compound, system, functional, remark, ε(+1/0) − E_VBM (monoclinic HfO2) [eV], ε(0/-1) − E_VBM (monoclinic HfO2) [eV]
an O vacancy with 2 Al in place of 2 Hf beside it near the interface of monoclinic HfO2(001) on amorphous SiO2, 0.2 Å into the monoclinic HfO2 from interface 1, TASK, one site in one model; a nearby site is lower; a lower state of another sort isn't counted; the same calculation in HSE06 missed its lab check, 0.67, 3.69